{"formula": "RuPd5GeSi2", "sg": "Amm2", "xc": "PBEsol", "density of states within about 0.2 eV of the Fermi level [states/eV per atom]": 0.461, "shear modulus (Hill average) [GPa]": 46.68, "Young's modulus (Hill average) [GPa]": 129.7, "Poisson's ratio (Hill average)": 0.389, "longitudinal speed of sound in a polycrystal [km/s]": 5.101, "transverse speed of sound in a polycrystal [km/s]": 2.172}